Simulation summary

## orthorhombic K2Li2TiSe4 (space group C222)
AM05 results
volume: 27.5 Å³/atom

## trigonal La2AgIn3 (space group P3m1), P = 1.5 GPa
HSE results
volume: 27.1 Å³/atom